First-principles data

Q: What does hybrid DFT (HSE06) give for an O atom (bonded to 2 Si at 1.63 to 1.67 Å with an angle of 135°; 2.4 Å from the defect's centre; 0.4 Å into the Si from the interface) at an O vacancy (charge 0; 1.4 Å into the amorphous SiO2 from the interface) in a stack of SiO2 on Si(001) (remark: one small model of the interface)?
A: The ground-state IAO charge of O is -0.89 e.

Q: What does hybrid DFT (HSE06) give for an O atom (bonded to 2 Ga at 1.83 to 1.91 Å and 1 Zn at 2.08 Å; 1.0 Å into the amorphous InGaZnO4 from the interface) in a stack of a-Al2O3/a-InGaZnO4 stack (remark: one small model of the interface)?
A: The ground-state IAO charge of O is -0.89 e.

Task: estimate the hybrid DFT (HSE06) result for an O atom (bonded to 1 Zn at 1.99 Å and 2 Hf at 1.99 to 2.14 Å; at the interface) in a stack of amorphous HfO2 on amorphous InGa3Zn2O8 (remark: one small model of the interface).
Answer: ground-state IAO charge of O -0.92 e

Task: estimate the hybrid DFT (HSE06) result for an O atom (bonded to 2 Zn at 1.95 to 2.04 Å and 2 In at 2.11 to 2.18 Å; 3.5 Å into the amorphous In3GaZn2O8 from the interface) in a stack of amorphous HfO2 on amorphous In3GaZn2O8 (remark: one small model of the interface).
Answer: ground-state IAO charge of O -1.05 e